DFT results

beta-GaS (P63/mmc), sheet, 2 layers; DFT (LDA); electron affinity 3.97 eV